| formula | space group | system | theory | remark | surface energy [J/m2] |
|---|---|---|---|---|---|
| Cu1 Ni4 Pd3(104) surface | P4mm | - | r2SCAN meta-GGA | - | 1.78 |
| LiAgSn2F10·2H2O | P1 | (011) surface | r2SCAN meta-GGA | perhaps lowered by a distortion | 0.24 |
| K3LiSiO4 | P21/c | (001) surface | r2SCAN meta-GGA | - | 0.46 |
| Bi1 In1 O3(02-21) surface | R3c | - | r2SCAN meta-GGA | - | 0.95 |
| C1 N2 Si1(110) surface | Pmn21 | - | r2SCAN meta-GGA | - | 0.99 |
| Cl1 F6 K1(10-10) surface | R-3 | - | r2SCAN meta-GGA | - | 0.10 |
| Nb2 O9 V4(101) surface | P1 | - | r2SCAN meta-GGA | - | 1.51 |
| PbHf3O8 | P-42m | (112) surface | r2SCAN meta-GGA | - | 1.17 |